Hf2Si2O5N2 in the amorphous state, reaction Si-N + NH3 → Si-NH2 + H-N of one molecule with one Si-N bond, one representative 1.69 Å bond, attacked Si coordinated by 2 O and 2 N, leaving N by 3 Si at 120° and 151° to that bond
functional: r2SCAN+rVV10
remark: a learned potential made the glass
calculated Eg(Γ) before the molecule arrives: 3.14 eV
calculated Eg(Γ) of the cell in the reactant complex: 3.14 eV

Si(100)-(2×1), with one H on each dimer atom, Zr atom (in C6H18N3Zr; bonded to 3 N, and to Si of the surface) of the adsorbed product of the step Si-H* + Zr(NMe2)4 → Si-Zr(NMe2)3* + HNMe2, coverage 0.85 per nm²
functional: HSE06 ΔSCF on r2SCAN+rVV10 geometries
remark: its lab check passed, but had no case like this; its calibration, in a metal, may not carry over; the product may have lower forms; less sure for a transition metal in a compound
BE(Zr 3d5/2) relative to E_vac of the surface prior to adsorption (single-line experimental calibration): 185.04 eV

methylated amorphous SiO2 (a model of SiOCH), with 2.8 Si-CH3 and 1.4 OH per nm², reaction [C8H17O3P]H* + Ru(EtCp)2 → [C8H17O3P]Ru(EtCp)* + EtCpH (Ru(EtCp)2 = bis(ethylcyclopentadienyl)ruthenium) at a full inhibitor layer of octylphosphonic acid (bound by OctPO3H2 + OH* → PC8H18O3* + H2O; 0.7 per nm²), 1.45 nm² cell
functional: rev-vdW-DF2//r2SCAN+rVV10
remark: not checked against measurements; one patch of a glass that a learned potential made; the slab may have a lower form
reaction energy before product desorption, relative to the separated reactants: 0.18 eV

amorphous InGaZnO_x (In/Ga/Zn molar ratio 4/2/3), Zn atom (with a share of the trapped electrons; neighbours O at 1.98, 2.04 and 2.06 Å; nearest metal In at 2.61 Å; 3.67 Å from the defect) at an O vacancy holding one H (charge -1; as H on metal; the missing O was bonded to 3 In and 1 Zn; nearest metals In at 2.2 Å, In at 2.2 Å, Zn at 2.3 Å, In at 2.3 Å and Ga at 3.2 Å)
functional: LAK ΔSCF on r2SCAN geometries
remark: not checked against measurements; a learned potential made the glass; it may ionize in a larger cell; metals trap two of the electrons, and in HSE06 such forms are almost never as stable as charge +1; without the cell's charged background, about 0.2 eV higher per unit of positive charge
Zn 2p core-level shift (CLS) from the mean Zn binding energy in the pristine film: -0.27 eV

InGaZnO4 in the amorphous state, O atom (bonded to 2 Ga and 1 Zn; 2.84 Å from the defect) at an O vacancy holding one H (charge +1; as H on metal; the missing O was bonded to 2 Ga and 1 Zn; nearest metals Ga at 1.9 Å, Zn at 2.4 Å, Ga at 2.9 Å, Ga at 3.0 Å and In at 3.5 Å)
functional: r2SCAN
remark: not checked against measurements; a learned potential made the glass; without the cell's charged background, about 0.2 eV higher per unit of positive charge; with the core hole its sign may differ
O 1s BE shift (initial state only) vs. mean O BE of the defect-free film: 0.28 eV
O 1s binding energy shift in the initial-state approximation, relative to the same atom without the defect: 0.28 eV

AlMe3 adsorbed on bare ZrN(100), coverage 0.73 per nm², intact
functional: rev-vdW-DF2
remark: the same calculation in r2SCAN+rVV10 missed its lab check
adsorption energy with respect to half a free trimethylaluminium dimer: -1.78 eV

gas-phase electron-impact dissociative ionization e + SbCl2(SH) → SbCl(SH)⁺ + Cl + 2e
functional: B2GP-PLYP-D3(BJ)//ωB97X-D3(BJ)
remark: not checked against measurements
thermochemical threshold at 0 K: 11.02 eV

ScPdGa [Pnma, orthorhombic], relaxed using the r2SCAN functional, b the shortest axis and c the longest
functional: r2SCAN + spin-orbit coupling + Boltzmann transport with a constant mean free path
remark: the same calculation in r2SCAN missed its lab check; so anisotropic that a polycrystal's value can lie far from the mean
apparent carrier concentration from the magnitude of the mean Hall coefficient at 295 K: 6.60 ×10²² cm⁻³
Hall mobility at 295 K divided by the mean free path in nm: 0.708 cm²/Vs

single Sb atom on Se-deficient freestanding monolayer 1H-MoSe2, one Se atom removed from the top surface, where the adatom comes to rest after approaching the upper face
functional: r2SCAN+rVV10
Bader effective charge of Sb, positive for electron loss: 0.06 e
Hirshfeld spin population of Sb, N↑ − N↓: 0.14 μ_B
total magnetization: 1 μ_B
shortest Sb–Mo distance d_min: 2.76 Å

Hf(NMe2)4 adsorbed on bare θ-TaN(0001), ending in Ta, coverage 1.12 per nm², reacted: split into HfC8H22N4 (on Ta) and 2 × H (on Ta), 3 C-H bonds opened and 1 Hf-H bond formed
functional: rev-vdW-DF2
remark: the same calculation in r2SCAN+rVV10 missed its lab check; the surface is metastable, as it has a lower form; other products may be lower
energy change on reactive adsorption of the gas-phase molecule (negative if exothermic): -8.14 eV

gas-phase reaction W(iBu)F5 → WF5 + iBu
functional: a collision-limit estimate on ωB97M(2)//PBE0-D3(BJ)
remark: not checked against measurements
log10 of an upper bound on the high-pressure rate constant in s⁻¹ at 200 °C: -1.1
log10 of an upper bound on the high-pressure rate constant in s⁻¹ at 300 °C: 2.7
log10 of an upper bound on the high-pressure rate constant in s⁻¹ at 400 °C: 5.4

SiO2/Si(110), O atom (bonded to 2 Si at 1.64 to 1.66 Å with an angle of 130°; 2.5 Å from the defect's centre; 0.9 Å into the amorphous SiO2 from the interface) at interstitial H (charge +1; 1.2 Å into the Si from the interface) in a stack
functional: HSE06 ΔSCF
remark: atoms' shifts narrowly missed their lab check; one small model of the interface; includes a wider rearrangement of the stack
EB(O 1s, with defect) − EB(O 1s, same atom without defect): 0.98 eV

TiBr2 adsorbed on Si-terminated TiSi2(111) (Strukturbericht C54)
functional: rev-vdW-DF2
d_min(Ti–Si), adsorbate Ti to surface Si: 2.64 Å
shortest adsorbate-surface Ti-Ti bond length: 2.76 Å
d_min(Br–Ti), adsorbate Br to surface Ti: 2.87 Å
longest Ti–Br bond in the adsorbed species: 2.56 Å

4H-SiC [P63mc], interstitial Ru, in its lowest form at each charge
functional: DD-r2SCAN
remark: not checked against measurements
charge-state +1 relaxation volume, Fermi level pinned to the valence band edge: 13.2 Å^3
relaxation volume ΔV_rel of the +1 charge state, Fermi energy at the conduction band edge: 13.7 Å^3
sensitivity of the defect formation energy to biaxial tensile strain in the (001) plane, charge state +1, electron chemical potential at the VBM: -445 meV/%
minimum ∂E_form/∂ε over orientations, uniaxial tension along [100] with lateral relaxation, charge state +1, Fermi level at Ev: -197 meV/%
max. dE_f/dε over orientations (uniaxial stress ∥ [100], tensile ε > 0, q = +1, EF = E_VBM): -138 meV/%

gas-phase reaction LaEt3 + H2O → LaEt2(OH) + C2H6
functional: ωB97M(2)//PBE0-D3(BJ)
remark: not checked against measurements; the reactants first form a complex; the barrier from the reactants' complex may be much higher
ΔH‡ (298 K), one step, relative to separated reactants: -64.1 kJ/mol

freestanding anatase (I41/amd) TiO2 (101) slab with 4 cation layers, clean film held at -2% biaxial lattice strain
functional: one-shot HSE06 on r2SCAN+rVV10 orbitals and geometries
remark: not checked against measurements; one-shot gaps come out too wide in this compound; the k-mesh can miss a band edge
electron affinity E_vac − EC (avg. of both sides): 4.03 eV
calculated Eg (counting any surface states): 4.37 eV